the transition state of the gas-phase protolysis RhF6 + HN(CH3)2 → Rh(N(CH3)2)F5 + HF, quartet path | ωB97X-D3(BJ) | bond-forming H···F distance 0.97 Å | Mayer bond order between the bond-forming H and F atoms 0.87
the product complex of the gas-phase silylation ZrF4 + SiHCl3 → Zr(SiCl3)F3 + HF, singlet | ωB97X-D3(BJ) | d(H–F) for the bond formed by the reaction 0.98 Å | H–F Mayer BO (bond made in the reaction) 0.79
transition state for the gas-phase protolysis reaction Pt(NH2)2F4 + NH3 → Pt(NH2)3F3 + HF, singlet reaction channel | ωB97X-D3(BJ) | bond-forming H···F distance 1.29 Å | Mayer bond order between the bond-forming H and F atoms 0.33
TS of the protolysis PtF6(g) + CH3C(O)OH(g) → Pt(CH3C(O)O)F5(g) + HF(g), triplet channel | ωB97X-D3(BJ) | bond-forming H···F distance 0.94 Å | Mayer bond order between the bond-forming H and F atoms 0.91
reaction of RhF6 with PH3 to form Rh(PH2)F5 and HF in the gas phase | ωB97X-D3(BJ) | length of the newly formed H–F bond in the second product 0.93 Å | Mayer bond order between the newly bonded H and F atoms in the second product 0.97
encounter complex in the gas-phase protolytic reaction of RuO(NH2)F3 with NH3 yielding RuO(NH2)2F2 and HF, singlet spin state | ωB97X-D3(BJ) | d(H–F) for the bond formed by the reaction 2.47 Å | H–F Mayer BO (bond made in the reaction) 0.00